Simulation summary

Q: What does r2SCAN+rVV10 give for Te replacing I in Li3BrI2 (Imm2) (1 out of 18)?
A: The cell spin magnetic moment is 1 μB and the largest local magnetic moment (spin contribution) is 0.483 μB.

Task: estimate the r2SCAN result for a (11-20)-oriented In3AlN4 surface (R-3m) (4.8 Å slab).
Answer: workfunction 4.58 eV

Q: What does HSE06 give for BaCaAg2S2F2 (P4mm)?
A: The computed energy band gap is 2.32 eV.

Q: What does HISS+SOC give for Zn7Se6Te (Imm2)?
A: The computed largest gap near EF is 2.279 eV and the computed E_LUMO − E_HOMO is 2.279 eV.

Q: What does HSE06 give for Hg replacing Zn in barium zinc pyrophosphate (BaZnP2O7) (P-1) (1 out of 4)?
A: The computed largest gap near EF is 5.180 eV and the computed E_LUMO − E_HOMO is 5.180 eV.

Task: estimate the TM result for Al5N4As (Cm).
Answer: near-Fermi-level density of states (DOS, window half-width ≈ 0.4 eV) 0.089 states/eV per atom

Q: What does HSE06+D3 give for a sheet of HfZrS4 (C2/c) (1 layer)?
A: The avg. NN distance rNN is 2.540 Å, the z_max − z_min of the atomic positions is 2.878 Å, the a-axis length is 6.311 Å and the b lattice parameter is 7.287 Å.

Task: estimate the r2SCAN result for Fe replacing Co (next to 6 Co, 2 Ge and 3 Si) in Co7Ge3Si (P3m1) (1 out of 21).
Answer: cell spin magnetic moment 19.73 μB and largest local magnetic moment (spin contribution) 2.341 μB

Q: What does HSE06 give for the (110) surface of V2Sn (I4/mmm) (11.4 Å film)?
A: The computed energy band gap is 0.00 eV.

Q: What does r2SCAN give for La4As3N (Pm-3m)?
A: The theoretical density is 6.030 g cm⁻³, the avg. NN distance rNN is 3.013 Å, the a-axis length is 6.026 Å, the average distance from N to its 6 nearest neighbors is 3.013 Å and the average distance from As to its 6 nearest neighbors is 3.013 Å.

Q: What does HSE06+D3(BJ) give for P substituting for S (site 3 of 4) in Hf3NbS8 (P-3m1) (1 in 24)?
A: The near-Fermi-level density of states (DOS, window half-width ≈ 0.4 eV) is 0.260 states/eV per atom.

Q: What does PET-OMAD-S (machine-learned potential) give for Y2Ge3 (C2/m)?
A: The volume is 21.1 A^3/atom.

Task: estimate the r2SCAN result for Ir replacing Ca in scheelite-type calcium molybdate (I41/a) (1 out of 8).
Answer: ΔE_sub 10.42 eV

Task: estimate the r2SCAN result for ZrRuRh2 (P4/mmm).
Answer: near-Fermi-level density of states (DOS, window half-width ≈ 0.4 eV) 0.937 states/eV per atom

Q: What does PBEsol give for SrAuAg (Pnma)?
A: The volume is 24.0 A^3/atom.

Task: estimate the PBEsol result for NbNi2Al3 (P4/mmm).
Answer: computed energy band gap 0.00 eV

Task: estimate the PBEsol result for CsMoTeO6 (P312) (remark: without LO-TO splitting).
Answer: highest-frequency Γ mode without LO–TO splitting 695 1/cm

Task: estimate the HSE06 result for a (0 1 0)-oriented Cd5S2SeTe2 surface (Cm) (4.3 Å slab).
Answer: EA 3.33 eV

Task: estimate the TASK result for ZnBi2MnO6 (R3).
Answer: largest local magnetic moment (spin contribution) 3.069 μB

Task: estimate the PBEsol result for a slab cut parallel to the (100) plane of ThPd2Ge2 (thickness ≈ 8 Å, Sn substituted for the outermost Ge).
Answer: avg. NN distance rNN 2.631 Å, z_max − z_min of the atomic positions 7.662 Å and distance from a substituted site to the nearest host atom in the film 2.634 Å

Q: What does r2SCAN give for Ta2Nb2C3 (R-3m)?
A: The volume is 12.4 A^3/atom.

Q: What does HSE06 give for the (11-20) surface of CaCdPH (P63mc) (6.3 Å film)?
A: The slab thickness d between the centres of the outermost atoms is 4.590 Å and the minimum interatomic distance is 1.831 Å.

Task: estimate the AM05 result for Zn replacing Ru in marcasite-type ruthenium dinitride (1 out of 8) (remark: doubtful: it includes the strain energy of another functional's geometry).
Answer: ΔE_sub 0.48 eV

Q: What does r2SCAN+rVV10 give for a neutral Al-on-As antisite defect (site 2 of 4) in Al7P3As4 (R3m) (simulation box of 56 atoms) (remark: doubtful)?
A: The cell spin magnetic moment is 0.222 μB and the largest local magnetic moment (spin contribution) is 0.038 μB.